crystal, space group, case, method, remark, result
La5Ca, "C2/m, No. 12", -, DFT (PBEsol), -, density of states within about 0.2 eV of the Fermi level 1.520 states/eV per atom
copper cobalt sulfide (CuCo2S4), "I41/amd, No. 141", "neutral Co_Cu, 28-atom cell", DFT (PBE), -, mean outward shift of the defect site's first shell of neighbours -0.092 Å; largest shift of a host atom 0.093 Å
Co2Rh, "Immm, No. 71", -, DFT-LDA, -, density of states within about 0.2 eV of the Fermi level 1.455 states/eV per atom; mean Fermi velocity 2.800 10⁵ m/s; spin polarisation near the Fermi level -38.54 %; largest spin moment on one atom 1.821 μB
TiHfBN, "R3m, No. 160", "Pb_Hf, 1 in 7", DFT (PBE), -, substitution energy 7.14 eV
InCu2La, "Fm-3m, No. 225", -, DFT (r2SCAN), -, energy of formation -0.29 eV/atom
ordered Ta0.5Nb0.5Cl4, "C2, No. 5", -, DFT-LDA, doubtful: it includes the strain energy of another functional's geometry, energy of mixing from NbCl4 and TaCl4 in the C2/m structure -2.305 meV/atom
Ni2AuAg, C2/m, "(010) surface, 5.5 Å film", DFT-LDA, -, net moment 0.26 μB/atom
GaIn2Sb3, "P3m1, No. 156", "neutral V_In (site 1 of 2), 24-atom cell", DFT (r2SCAN), -, density of states within about 0.4 eV of the Fermi level 0.359 states/eV per atom
Nb3ZrB8, "P6/mmm, No. 191", -, PET-OMat-S (machine-learned potential), -, volume 9.6 Å³/atom
Al6ThLu (11-20), "P-6m2, No. 187", 15.7 Å film, DFT (PBEsol), -, density of states within about 0.2 eV of the Fermi level 0.470 states/eV per atom
Al2CuCo, "P4/mmm, No. 123", -, PET-OMat-S (machine-learned potential), -, elastic constant C44 111.3 GPa; Poisson's ratio (Hill average) 0.296
Ga2BSbAs2 (11-20), "P3m1, No. 156", 3.9 Å film, PET-OMAD-S+D3(BJ) (machine-learned potential), -, surface energy 0.88 J/m2
Ta2CAl (11-20), "R-3m, No. 166", 7.7 Å film, DFT (PBEsol), -, density of states within about 0.2 eV of the Fermi level 0.601 states/eV per atom
GaB2As3, Imm2, "(100) surface, 3.6 Å film", DFT (r2SCAN), -, calculated band gap 1.66 eV
SnHfS4, "C2/m, No. 12", -, vdW-DF-cx, -, energy of formation -1.14 eV/atom
Ge2N2O, Cmc21, "(010) surface, 11.7 Å film", DFT (PBE), -, surface energy 1.45 J/m2
AlGaNAs (11-20), "R3m, No. 160", 3.5 Å film, DFT-LDA, doubtful: it includes the strain energy of another functional's geometry, surface energy 0.44 J/m2
Bi3V6Sb, "R3m, No. 160", -, PET-MAD-S 1.6 (machine-learned potential), -, volume 18.8 Å³/atom
CdLi4P2 (11-20), "R-3m, No. 166", 8.7 Å film, DFT (PBE), -, calculated smallest direct gap 1.056 eV
Pd3TaTi2SiGe2, "Pm, No. 6", -, LAK, doubtful: it includes the strain energy of another functional's geometry, energy of mixing from Ti2TaPd3Ge3 and Ti2TaPd3Si3 in the Amm2 structure -2.809 meV/atom
ordered InSb0.5As0.5, "Cm, No. 8", -, DFT (r2SCAN), doubtful: it includes the strain energy of another functional's geometry, energy of formation -0.30 eV/atom
aragonite-type lead carbonate (010), -, 10.3 Å film, MACE-MPA-0 (machine-learned potential), -, surface energy 0.32 J/m2
ordered In0.5Ga0.5P0.25Sb0.75, "Amm2, No. 38", -, vdW-DF-cx, -, volume 30.2 Å³/atom
ZnMnSe2 (10-10), "P-3m1, No. 164", 6.5 Å film, DFT (PBEsol), -, calculated band gap 0.00 eV
NiPdGeSi, "Pmn21, No. 31", -, DFT (PBE), -, density of states within about 0.2 eV of the Fermi level 0.276 states/eV per atom
ordered Hf0.5Zr0.5Si, "P21/m, No. 11", -, DFT (r2SCAN), doubtful: it includes the strain energy of another functional's geometry, energy of formation -0.92 eV/atom
ordered Cs0.5Li0.5AuS, "C2/m, No. 12", -, mBJ, -, hole mass (harmonic mean over directions) 1.481 m_e
ordered Cd0.5Zn0.5Se, "P3m1, No. 156", "P_Se (next to 3 Cd and 1 Zn), 1 in 18", DFT (PBEsol), doubtful, net spin moment of the cell 0.499 μB; largest spin moment on one atom 0.086 μB
zirconium silicon selenide (ZrSiSe), "P4/nmm, No. 129", "(100) surface, 5.4 Å film", PET-OMAD-S (machine-learned potential), -, surface energy 1.75 J/m2
Mo2NbCN2 (11-20), "P3m1, No. 156", 5.8 Å film, DFT (PBE), -, calculated band gap 0.00 eV
Ta3AlSi2C5, Cm, -, DFT (PBEsol), -, density 9.735 g/cm³; mean distance to the nearest neighbour 1.966 Å; lattice constant a 4.573 Å; lattice constant b 10.03 Å; lattice constant c 5.516 Å; β of the conventional cell 112.3 °
AlGaO3, "R3m, No. 160", "2D slab, 1 layer", PET-OMAD-S+D3(BJ) (machine-learned potential), doubtful: the reference from which the result counts may be unsound, cleavage energy 0.99 J/m2